Calculations on a SrTi3O7(100) slab (space group P2_1/m) with DFT (r2SCAN) yield a surface energy γ of 0.92 J/m^2.